[r2SCAN+rVV10] Cs2TlP in Imm2, no. 44: mh* (∥ c) = 0.68 mₑ, effective mass of holes in the a direction = 2.4 mₑ, hole effective mass along b = 48 mₑ
[r2SCAN meta-GGA] CuZnPu2O8 in Cmmm: mh* (∥ c) = 0.97 mₑ, hole effective mass along b = 11 mₑ, effective mass of holes in the a direction = 15 mₑ
[r2SCAN+rVV10] C10H18N8O14U in P-1: effective mass of holes in the [111] direction = 9.6 mₑ
[r2SCAN+rVV10] Na2LiSb in P6_3/mmc, no. 194: effective hole mass parallel to the ab plane = 0.64 mₑ, mh* (∥ c) = 9.8 mₑ
[r2SCAN meta-GGA] HgBeSe2 in P-4m2, no. 115: effective hole mass parallel to the ab plane = 0.59 mₑ, mh* (∥ c) = 0.63 mₑ
[r2SCAN meta-GGA] LiLaO2 in P21/c: hole effective mass mh* at 6° to the [101] axis = 1.1 mₑ, hole effective mass mh* at 7° to the [10−1] axis = 3.1 mₑ, hole effective mass along b = 11 mₑ
[r2SCAN meta-GGA] CaFe2O4-type calcium gallate: mh* (∥ c) = 2.6 mₑ, hole effective mass along b = 5.2 mₑ, effective mass of holes in the a direction = 12 mₑ
[r2SCAN+rVV10] RbNa2Np3S8 in Cm, no. 8: mh* (16° from a) = 3.1 mₑ, hole effective mass along b = 9.8 mₑ, hole effective mass mh* at 16° from the (001) normal = 15 mₑ
[r2SCAN meta-GGA] PbLu2S4 in Pnma: mh* (∥ c) = 0.81 mₑ, hole effective mass along b = 1.2 mₑ, effective mass of holes in the a direction = 2.4 mₑ
[r2SCAN meta-GGA] Bi2O3 in P1: hole effective mass mh* at 3° to the [1−11] axis = 2.4 mₑ, hole effective mass mh* at 12° to the [11−1] axis = 5.9 mₑ, hole effective mass mh* at 14° to the [1−1−1] axis = 11 mₑ
[r2SCAN+rVV10] NaGdCl4 in P-1: hole mass 46° off the c-axis = 2.6 mₑ, hole mass 44° off the bc-plane normal = 7.0 mₑ, hole effective mass at 20° from the b axis = 24 mₑ
[r2SCAN meta-GGA] Ce2YTiN5 in Cmc2_1, no. 36: mh* (∥ c) = 2.0 mₑ, effective mass of holes in the a direction = 2.2 mₑ, hole effective mass along b = 2.3 mₑ